With RPBE//r²SCAN+rVV10, we obtain for the removal of one surface atom as SiBr4(g) on 4H-SiC(0001) with a full H monolayer on the surface Si atoms, after 9.2 nm⁻² of the H have been replaced by Br (0.98 nm² cell) (remark: not checked against measurements; a rebuilt layer, which a real surface needn't reach; an upper bound; on the hexagonally stacked one of this polytype's two terraces) a removal energy at the easiest site found, with any ligands taken from the surface of 0.99 eV.